Calculated properties

Compound  Method  Remark  log10 of the desorption rate constant in s⁻¹ at 200 °C  log10 of the desorption rate constant in s⁻¹ at 300 °C  log10 of the desorption rate constant in s⁻¹ at 400 °C
AlH2Cp adsorbed on Al/Ir-terminated IrAl(110)  detailed balance with unit sticking on optB88-vdW//rev-vdW-DF2  the same calculation in rev-vdW-DF2 missed its lab check on binding energies; a bond is so stretched that an adsorbate may be little more than its pieces  -19.3  -12.6  -7.8
Ru(CH3)Cp(CO)2 adsorbed on Ru(0001)  detailed balance with unit sticking on rev-vdW-DF2  this method missed its lab check on binding energies  -10.9  -5.7  -2.0
HCl(ads) on NiSi(111) with Ni/Si termination  detailed balance with unit sticking on optB88-vdW//rev-vdW-DF2  the same calculation in rev-vdW-DF2 missed its lab check on binding energies  11.2  11.6  11.9
C2H4 adsorbed on the Pt(111) surface  detailed balance with unit sticking on RPBE//rev-vdW-DF2  the same calculation in rev-vdW-DF2 missed its lab check on binding energies  10.0  11.2  11.9
Al(C2H5)2(EtCp) adsorbed on Al-terminated RuAl(100)  detailed balance with unit sticking on optB88-vdW//rev-vdW-DF2  the same calculation in rev-vdW-DF2 missed its lab check on binding energies  0.5  3.9  6.3
Si2H6 adsorbed on Si-terminated TaSi2(10-12)  detailed balance with unit sticking on r2SCAN+rVV10//rev-vdW-DF2  the same calculation in rev-vdW-DF2 missed its lab check on binding energies; an adsorbate has partly split  0.9  3.8  5.8
C2H6 adsorbed on Co/Si-terminated CoSi2(110)  detailed balance with unit sticking on r2SCAN+rVV10//rev-vdW-DF2  the same calculation in rev-vdW-DF2 missed its lab check on binding energies  11.2  11.6  11.9
Cl* on Al-terminated Al3Ta(110) (* = surface-bound atom)  detailed balance with unit sticking on rev-vdW-DF2  this method missed its lab check on binding energies  -27.0  -19.8  -14.8
MoO2I adsorbed on the Mo(110) surface  detailed balance with unit sticking on optB88-vdW//rev-vdW-DF2  the same calculation in rev-vdW-DF2 missed its lab check on binding energies; a bond is so stretched that an adsorbate may be little more than its pieces; some starts fell apart, so it may be short-lived  -46.3  -34.9  -26.9
SiI2 on the Si/Ti-terminated C54 TiSi2(131) surface (a < b < c setting)  detailed balance with unit sticking on rev-vdW-DF2  this method missed its lab check on binding energies; some starts fell apart, so it may be short-lived  -14.7  -9.2  -5.3
CO adsorbed on the Ir(111) surface  detailed balance with unit sticking on rev-vdW-DF2  this method missed its lab check on binding energies  -6.5  -2.7  0.0
BHI2 adsorbed on the Cu(111) surface  detailed balance with unit sticking on r2SCAN+rVV10//rev-vdW-DF2  the same calculation in rev-vdW-DF2 missed its lab check on binding energies; some starts fell apart, so it may be short-lived  7.8  9.2  10.2